G0W0@r2SCAN (with r2SCAN's spin-orbit coupling added) gives CdAl2SiSb4 [I-42m] a computed minimum direct band gap (G0W0+SOC) of 1.58 eV and a lowest direct bandgap relative to the fundamental bandgap (one-shot GW with spin-orbit interaction) of 0.17 eV. G0W0@r2SCAN (with r2SCAN's spin-orbit coupling added) gives Zn2SiO4 [R-3] a computed minimum direct band gap (G0W0+SOC) of 5.99 eV and a lowest direct bandgap relative to the fundamental bandgap (one-shot GW with spin-orbit interaction) of 0.00 eV. G0W0@r2SCAN (with r2SCAN's spin-orbit coupling added) predicts that TlAsO4 (thallium(III) arsenate) [Cmcm] has a computed minimum direct band gap (G0W0+SOC) of 2.83 eV and a lowest direct bandgap relative to the fundamental bandgap (one-shot GW with spin-orbit interaction) of 0.41 eV. G0W0@r2SCAN (with r2SCAN's spin-orbit coupling added) gives W3Te2Se4 [P3m1] a computed minimum direct band gap (G0W0+SOC) of 0.78 eV and a lowest direct bandgap relative to the fundamental bandgap (one-shot GW with spin-orbit interaction) of 0.19 eV. G0W0@r2SCAN (with r2SCAN's spin-orbit coupling added) predicts that Rb4In2SnTa2O12 [P-3m1] has a computed minimum direct band gap (G0W0+SOC) of 5.09 eV and a lowest direct bandgap relative to the fundamental bandgap (one-shot GW with spin-orbit interaction) of 0.00 eV. G0W0@r2SCAN (with r2SCAN's spin-orbit coupling added) gives Na2CdTe2 [Ibam] a computed minimum direct band gap (G0W0+SOC) of 2.60 eV and a lowest direct bandgap relative to the fundamental bandgap (one-shot GW with spin-orbit interaction) of 0.00 eV. G0W0@r2SCAN predicts that Be7C2N2 [Fd-3m] has a computed minimum direct band gap (G0W0+SOC) of 2.78 eV and a lowest direct bandgap relative to the fundamental bandgap (one-shot GW with spin-orbit interaction) of 0.00 eV. G0W0@r2SCAN (with r2SCAN's spin-orbit coupling added) predicts that Sr4SiTeSe [Pnma] has a computed minimum direct band gap (G0W0+SOC) of 1.13 eV and a lowest direct bandgap relative to the fundamental bandgap (one-shot GW with spin-orbit interaction) of 0.00 eV. G0W0@r2SCAN (with r2SCAN's spin-orbit coupling added) predicts that Cs2CaH4 [I4/mmm] has a computed minimum direct band gap (G0W0+SOC) of 5.59 eV and a lowest direct bandgap relative to the fundamental bandgap (one-shot GW with spin-orbit interaction) of 0.03 eV. G0W0@r2SCAN (with r2SCAN's spin-orbit coupling added) gives Cs2Cd2O3 [C2/m] a computed minimum direct band gap (G0W0+SOC) of 2.61 eV and a lowest direct bandgap relative to the fundamental bandgap (one-shot GW with spin-orbit interaction) of 0.00 eV. G0W0@r2SCAN (with r2SCAN's spin-orbit coupling added) predicts that Li2PbO3 [C2/m] has a computed minimum direct band gap (G0W0+SOC) of 3.55 eV and a lowest direct bandgap relative to the fundamental bandgap (one-shot GW with spin-orbit interaction) of 0.16 eV. G0W0@r2SCAN (with r2SCAN's spin-orbit coupling added) gives AlBr (aluminium monobromide) [F-43m] a computed minimum direct band gap (G0W0+SOC) of 3.18 eV and a lowest direct bandgap relative to the fundamental bandgap (one-shot GW with spin-orbit interaction) of 0.32 eV. G0W0@r2SCAN (with r2SCAN's spin-orbit coupling added) gives wurtzite magnesium telluride a computed minimum direct band gap (G0W0+SOC) of 3.82 eV and a lowest direct bandgap relative to the fundamental bandgap (one-shot GW with spin-orbit interaction) of 0.00 eV. G0W0@r2SCAN (with r2SCAN's spin-orbit coupling added) predicts that Zn3BeTe4 [I-42m] has a computed minimum direct band gap (G0W0+SOC) of 2.82 eV and a lowest direct bandgap relative to the fundamental bandgap (one-shot GW with spin-orbit interaction) of 0.00 eV. G0W0@r2SCAN (with r2SCAN's spin-orbit coupling added) gives gamma-magnesium orthogermanate a computed minimum direct band gap (G0W0+SOC) of 6.56 eV and a lowest direct bandgap relative to the fundamental bandgap (one-shot GW with spin-orbit interaction) of 0.00 eV. G0W0@r2SCAN (with r2SCAN's spin-orbit coupling added) gives Ca7Cd4Sb4Te5 [R-3m] a computed minimum direct band gap (G0W0+SOC) of 1.36 eV and a lowest direct bandgap relative to the fundamental bandgap (one-shot GW with spin-orbit interaction) of 0.00 eV.